Calculations on monolayer WSSe (Se side down) on Au(100) with r2SCAN+rVV10 with HSE06 band edges (remark: this method failed a lab check: a barrier's change between two contacts, against spectra) yield an electron barrier of 1.14 eV and a hole barrier of 0.790 eV. With r2SCAN+rVV10 with HSE06 band edges, we obtain for RbCl(110) (Fm$\bar{3}$m) contacted by HoRh(110) (Pm$\bar{3}$m), lattice match 3 (remark: this method failed a lab check: a barrier's change between two metals on one substrate; 4f levels left out) an electron barrier of 1.42 eV and a hole barrier of 4.88 eV. With r2SCAN+rVV10 with HSE06 band edges, we obtain for Fm-3m Au(100) on Pm-3m KMgH3(100) (remark: this method failed a lab check: a barrier's change between two metals on one substrate) an electron barrier of 1.10 eV and a hole barrier of 2.51 eV. With r2SCAN+rVV10 with HSE06 band edges, we obtain for Na$_2$S(110) (Fm$\bar{3}$m) contacted by Zr(0001) (P6$_3$/mmc), lattice match 4 (remark: this method failed a lab check: a barrier's change between two metals on one substrate) an electron barrier of 0.103 eV and a hole barrier of 3.48 eV.